Calculated properties

| crystal | system | method | mean q_B(Ba) [e] | mean q_B(Hf) [e] | mean q_B(O) [e] |
|---|---|---|---|---|---|
| polar Pca2₁ HfO2 containing Ba on 6.25% of cation sites together with compensating O-site vacancies on 3.12% of O sites | (001) epitaxial film, -2% biaxial strain, alloy modeled by one Hf30Ba2O62 SQS | r2SCAN+rVV10 | 1.52 | 2.71 | -1.36 |